DFT results

| compound | symmetry | case | functional | remark | hole effective mass (harmonic mean over directions) [m_e] |
|---|---|---|---|---|---|
| Mg3Se2Te | Cc | - | DFT-PBEsol | doubtful | 0.888 |
| BaVF6 | R-3m | - | HISS | doubtful | 5.624 |
| ZrOTe | P4/nmm | atomically thin sheet, 2L | DFT-PBEsol | - | 0.303 |
| LaAlNb2O8 | P2 | - | DFT-r2SCAN | doubtful | 1.328 |